- InN: r2SCAN S<sub>11</sub> + S<sub>12</sub> at 0 K 3.88 1/TPa, elastic compliance S<sub>13</sub> at 0 K -1.53 1/TPa, elastic compliance S<sub>33</sub> at 0 K 5.67 1/TPa
- Cr<sub>4</sub>InMgSe<sub>8</sub> (space group F-43m): r2SCAN vibrational contribution to the free energy at 50 K 31 meV atom⁻¹, vibrational contribution to the free energy at 100 K 27 meV atom⁻¹, vibrational contribution to the free energy at 200 K 9 meV atom⁻¹, vibrational contribution to the free energy at 298 K -21 meV atom⁻¹, vibrational contribution to the free energy at 600 K -154 meV atom⁻¹, vibrational contribution to the free energy at 1000 K -391 meV atom⁻¹
- Cu<sub>6</sub>Se<sub>8</sub>TaV (space group P-4m2): r2SCAN (remark: signs depend on the cell's orientation) piezoelectric stress constant (e<sub>15</sub>) -0.12 C m⁻², piezoelectric stress constant (e<sub>31</sub>) -0.12 C m⁻²
- MgO<sub>12</sub>Ru<sub>2</sub>Sr<sub>6</sub> (space group C2/m), at a temperature of 300 K: r2SCAN single-grain lattice thermal conductivity κ<sub>l</sub> (a axis, 100 nm grain) 2.3 W/m-K, intragranular κ<sub>lat</sub> along the b axis (grain size 100 nm) 2.9 W/m-K, lattice contribution to the thermal conductivity along c within one grain of size 100 nm 2.3 W/m-K
- GaS<sub>5</sub>ScSr<sub>2</sub> (space group Cmc2<sub>1</sub>): r2SCAN (remark: signs depend on the cell's orientation) lattice-mediated part of the Pockels coefficient r<sub>42</sub> -0.85 pm/V, lattice-mediated part of the Pockels coefficient r<sub>23</sub> -0.59 pm/V, lattice-mediated part of the Pockels coefficient r<sub>13</sub> 0.31 pm/V, lattice-mediated part of the Pockels coefficient r<sub>51</sub> 0.08 pm/V, lattice-mediated part of the Pockels coefficient r<sub>33</sub> -0.54 pm/V
- GdMnGe$_2$O$_7$ (space group Cmme): r2SCAN+U vibrational contribution to the free energy at 50 K 73 meV atom⁻¹, vibrational contribution to the free energy at 100 K 71 meV atom⁻¹, vibrational contribution to the free energy at 200 K 63 meV atom⁻¹, vibrational contribution to the free energy at 298 K 48 meV atom⁻¹, vibrational contribution to the free energy at 600 K -33 meV atom⁻¹, vibrational contribution to the free energy at 1000 K -194 meV atom⁻¹
- galena (PbS): HSE06 + spin-orbit coupling S<sub>undoped</sub>(300 K) with DOS scattering 23 uV/K, S<sub>undoped</sub>(600 K) with DOS scattering 10 uV/K, S<sub>undoped</sub>(900 K) with DOS scattering 1 uV/K
- AsFO (space group Cc): HSE06 optical dielectric constant 2.87, refractive index 1.70, n<sub>max</sub> − n<sub>min</sub> 0.172, reflectance in the transparent region below the gap 0.067, electronic polarizability 4.36 Å³ per formula unit
- O<sub>2</sub>V (space group C2/c): r2SCAN+U spontaneous electric polarisation (P<sub>s</sub>) 0.0 μC cm⁻²
- AgBSe<sub>2</sub> (space group C2/c): r2SCAN (remark: has imaginary modes) lowest phonon frequency ω<sub>min</sub> (imaginary shown as negative) -36 cm⁻¹, max. phonon frequency 708 cm⁻¹
- Ba<sub>12</sub>FeS<sub>20</sub>Si<sub>3</sub> (space group Pm): r2SCAN+rVV10 specific heat at constant volume at 298 K 0.338 J/(g K)
- ZrS2 (space group P63mc): r2SCAN+rVV10 and r2SCAN wavenumber of the most intense infrared band 162 cm⁻¹, intensity of the strongest IR band 2367 km/mol, combined IR intensity of all vibrational modes 2463 km/mol, highest polar longitudinal optical phonon frequency 349 cm⁻¹